Calculated properties

According to HSE06 ΔSCF on r²SCAN+rVV10 geometries, an O atom (bonded to H and C; accepting an H bond from O, donating an H bond to O) of intact adsorbed tBuCOOH on dehydrated amorphous SiO2 surface exposing strained silicon atoms and bearing 1.4 free OH groups per square nanometer (surface coverage 0.69 nm⁻²) (remark: its lab check passed, but had no case like this; one small patch, and a learned potential made the glass; the surface is metastable, as it has a lower form; at best metastable, as a reacted form is lower) has a core-level O 1s binding energy (from the vacuum level of the adsorbate-free surface, calibrated to one measured line) of 539.98 eV and a core-level O 1s binding-energy shift (relative to the substrate's own line) of 1.83 eV. At the r²SCAN ΔSCF on r²SCAN+rVV10 geometries level, an O atom (bonded to H and C; donating an H bond to O) of intact adsorbed acetylacetone (enol) on a-HfO2 with OH coverage of 6.7 nm⁻² (surface coverage 0.84 nm⁻²) (remark: its lab check passed, but had no case like this; one small patch, and a learned potential made the glass) shows a core-level O 1s binding energy (from the vacuum level of the adsorbate-free surface, calibrated to one measured line) of 538.58 eV, a core-level O 1s binding-energy shift (relative to the substrate's own line) of 4.23 eV, an initial-state part of the O 1s shift (relative to the substrate's own line) of 2.94 eV and a final-state (screening) part of the O 1s shift (relative to the substrate's own line) of 1.29 eV.